Calculated properties

formula, system, functional, remark, result
gaseous SeOF3, name: trifluorooxoselenium, G0W0@ωB97X-D3(BJ)//ωB97X-D3(BJ), not checked against measurements, "EB of occupied level 7 (numbered from the HOMO, degenerate levels grouped) 16.4 eV; EB of occupied level 8 (numbered from the HOMO, degenerate levels grouped) 16.7 eV; EB of occupied level 9 (numbered from the HOMO, degenerate levels grouped) 17.3 eV; EB of occupied level 10 (numbered from the HOMO, degenerate levels grouped) 18.1 eV; EB of occupied level 11 (numbered from the HOMO, degenerate levels grouped) 19.1 eV; EB of occupied level 12 (numbered from the HOMO, degenerate levels grouped) 19.6 eV"
gaseous GeClBr, name: bromochlorogermylene, G0W0@ωB97X-D3(BJ)//ωB97X-D3(BJ), not checked against measurements, "EB of occupied level 7 (numbered from the HOMO, degenerate levels grouped) 24.1 eV; EB of occupied level 8 (numbered from the HOMO, degenerate levels grouped) 25.3 eV"
gaseous MoO2Cl(OEt), name: chloro(ethoxo)dioxomolybdenum, G0W0@ωB97X-D3(BJ)//ωB97X-D3(BJ), not checked against measurements, "EB of occupied level 7 (numbered from the HOMO, degenerate levels grouped) 14.6 eV; EB of occupied level 8 (numbered from the HOMO, degenerate levels grouped) 14.7 eV; EB of occupied level 9 (numbered from the HOMO, degenerate levels grouped) 15.0 eV; EB of occupied level 10 (numbered from the HOMO, degenerate levels grouped) 15.8 eV; EB of occupied level 11 (numbered from the HOMO, degenerate levels grouped) 17.1 eV; EB of occupied level 12 (numbered from the HOMO, degenerate levels grouped) 21.4 eV"
gaseous Rh(SiH3)(CO)4, name: tetracarbonyl(silyl)rhodium, G0W0@ωB97X-D3(BJ)//ωB97X-D3(BJ), not checked against measurements, "EB of occupied level 7 (numbered from the HOMO, degenerate levels grouped) 16.1 eV; EB of occupied level 8 (numbered from the HOMO, degenerate levels grouped) 16.2 eV; EB of occupied level 9 (numbered from the HOMO, degenerate levels grouped) 16.7 eV; EB of occupied level 10 (numbered from the HOMO, degenerate levels grouped) 18.0 eV; EB of occupied level 11 (numbered from the HOMO, degenerate levels grouped) 19.3 eV; EB of occupied level 12 (numbered from the HOMO, degenerate levels grouped) 19.7 eV"
gaseous Co(CO)(NO), name: carbonyl(nitrosyl)cobalt, G0W0@ωB97X-D3(BJ)//ωB97X-D3(BJ), not checked against measurements; spin-contaminated, "EB of occupied level 7 (numbered from the HOMO, degenerate levels grouped) 9.7 eV; EB of occupied level 8 (numbered from the HOMO, degenerate levels grouped) 10.1 eV; EB of occupied level 9 (numbered from the HOMO, degenerate levels grouped) 10.6 eV; EB of occupied level 10 (numbered from the HOMO, degenerate levels grouped) 14.3 eV; EB of occupied level 11 (numbered from the HOMO, degenerate levels grouped) 14.4 eV; EB of occupied level 12 (numbered from the HOMO, degenerate levels grouped) 15.5 eV"
gaseous LaCl2(SH), name: dichloro(sulfanyl)lanthanum, G0W0@ωB97X-D3(BJ)//ωB97X-D3(BJ), not checked against measurements, "EB of occupied level 7 (numbered from the HOMO, degenerate levels grouped) 13.8 eV; EB of occupied level 8 (numbered from the HOMO, degenerate levels grouped) 21.4 eV; EB of occupied level 9 (numbered from the HOMO, degenerate levels grouped) 23.2 eV; EB of occupied level 10 (numbered from the HOMO, degenerate levels grouped) 23.7 eV; EB of occupied level 11 (numbered from the HOMO, degenerate levels grouped) 27.3 eV; EB of occupied level 12 (numbered from the HOMO, degenerate levels grouped) 27.4 eV"
gaseous SeMe(NHMe), name: methyl(methylamido)selenium, G0W0@ωB97X-D3(BJ)//ωB97X-D3(BJ), -, "EB of occupied level 7 (numbered from the HOMO, degenerate levels grouped) 14.9 eV; EB of occupied level 8 (numbered from the HOMO, degenerate levels grouped) 15.5 eV; EB of occupied level 9 (numbered from the HOMO, degenerate levels grouped) 16.3 eV; EB of occupied level 10 (numbered from the HOMO, degenerate levels grouped) 19.9 eV"
gaseous CoCl(CO)3, name: tricarbonylchlorocobalt, G0W0@ωB97X-D3(BJ)//ωB97X-D3(BJ), not checked against measurements; a ground state's spin is unsure, "EB of occupied level 7 (numbered from the HOMO, degenerate levels grouped) 11.6 eV; EB of occupied level 8 (numbered from the HOMO, degenerate levels grouped) 12.1 eV; EB of occupied level 9 (numbered from the HOMO, degenerate levels grouped) 15.6 eV; EB of occupied level 10 (numbered from the HOMO, degenerate levels grouped) 15.9 eV; EB of occupied level 11 (numbered from the HOMO, degenerate levels grouped) 17.2 eV; EB of occupied level 12 (numbered from the HOMO, degenerate levels grouped) 17.4 eV"
gaseous Y(NH2)(OEt)2, name: amidodiethoxoyttrium, G0W0@ωB97X-D3(BJ)//ωB97X-D3(BJ), not checked against measurements, "EB of occupied level 7 (numbered from the HOMO, degenerate levels grouped) 13.8 eV; EB of occupied level 8 (numbered from the HOMO, degenerate levels grouped) 15.0 eV; EB of occupied level 9 (numbered from the HOMO, degenerate levels grouped) 15.2 eV; EB of occupied level 10 (numbered from the HOMO, degenerate levels grouped) 15.7 eV; EB of occupied level 11 (numbered from the HOMO, degenerate levels grouped) 19.7 eV; EB of occupied level 12 (numbered from the HOMO, degenerate levels grouped) 23.4 eV"
gaseous AlCl(SH), name: chloro(sulfanyl)aluminium, G0W0@ωB97X-D3(BJ)//ωB97X-D3(BJ), not checked against measurements, "EB of occupied level 7 (numbered from the HOMO, degenerate levels grouped) 14.1 eV; EB of occupied level 8 (numbered from the HOMO, degenerate levels grouped) 14.9 eV; EB of occupied level 9 (numbered from the HOMO, degenerate levels grouped) 15.1 eV; EB of occupied level 10 (numbered from the HOMO, degenerate levels grouped) 22.6 eV; EB of occupied level 11 (numbered from the HOMO, degenerate levels grouped) 25.0 eV"
gaseous C6H5I, name: iodobenzene, G0W0@ωB97X-D3(BJ)//ωB97X-D3(BJ), -, "EB of occupied level 7 (numbered from the HOMO, degenerate levels grouped) 13.2 eV; EB of occupied level 8 (numbered from the HOMO, degenerate levels grouped) 14.1 eV; EB of occupied level 9 (numbered from the HOMO, degenerate levels grouped) 14.9 eV; EB of occupied level 10 (numbered from the HOMO, degenerate levels grouped) 15.5 eV; EB of occupied level 11 (numbered from the HOMO, degenerate levels grouped) 15.8 eV; EB of occupied level 12 (numbered from the HOMO, degenerate levels grouped) 17.5 eV"
gaseous PI2, name: phosphorus diiodide, G0W0@ωB97X-D3(BJ)//ωB97X-D3(BJ), not checked against measurements, "EB of occupied level 7 (numbered from the HOMO, degenerate levels grouped) 11.9 eV; EB of occupied level 8 (numbered from the HOMO, degenerate levels grouped) 12.7 eV; EB of occupied level 9 (numbered from the HOMO, degenerate levels grouped) 17.4 eV; EB of occupied level 10 (numbered from the HOMO, degenerate levels grouped) 18.2 eV; EB of occupied level 11 (numbered from the HOMO, degenerate levels grouped) 21.5 eV; EB of occupied level 12 (numbered from the HOMO, degenerate levels grouped) 22.9 eV"
gaseous AsClBr2, name: dibromochloroarsine, G0W0@ωB97X-D3(BJ)//ωB97X-D3(BJ), -, "EB of occupied level 7 (numbered from the HOMO, degenerate levels grouped) 14.0 eV; EB of occupied level 8 (numbered from the HOMO, degenerate levels grouped) 14.3 eV; EB of occupied level 9 (numbered from the HOMO, degenerate levels grouped) 19.5 eV"
gaseous SnMe2Br, name: bromodimethyltin, G0W0@ωB97X-D3(BJ)//ωB97X-D3(BJ), not checked against measurements, "EB of occupied level 7 (numbered from the HOMO, degenerate levels grouped) 11.2 eV; EB of occupied level 8 (numbered from the HOMO, degenerate levels grouped) 11.3 eV; EB of occupied level 9 (numbered from the HOMO, degenerate levels grouped) 14.4 eV; EB of occupied level 10 (numbered from the HOMO, degenerate levels grouped) 14.6 eV; EB of occupied level 11 (numbered from the HOMO, degenerate levels grouped) 14.9 eV; EB of occupied level 12 (numbered from the HOMO, degenerate levels grouped) 15.5 eV"
gaseous WF(NH2), name: amidofluorotungsten, G0W0@ωB97X-D3(BJ)//ωB97X-D3(BJ), not checked against measurements; a ground state's spin is unsure, "EB of occupied level 7 (numbered from the HOMO, degenerate levels grouped) 16.4 eV; EB of occupied level 8 (numbered from the HOMO, degenerate levels grouped) 17.9 eV; EB of occupied level 9 (numbered from the HOMO, degenerate levels grouped) 27.2 eV; EB of occupied level 10 (numbered from the HOMO, degenerate levels grouped) 35.8 eV"
gaseous ClO, name: chlorine monoxide, G0W0@ωB97X-D3(BJ)//ωB97X-D3(BJ), not checked against measurements, "EB of occupied level 7 (numbered from the HOMO, degenerate levels grouped) 16.6 eV; EB of occupied level 8 (numbered from the HOMO, degenerate levels grouped) 17.1 eV; EB of occupied level 9 (numbered from the HOMO, degenerate levels grouped) 24.3 eV; EB of occupied level 10 (numbered from the HOMO, degenerate levels grouped) 25.3 eV; EB of occupied level 11 (numbered from the HOMO, degenerate levels grouped) 32.9 eV; EB of occupied level 12 (numbered from the HOMO, degenerate levels grouped) 34.1 eV"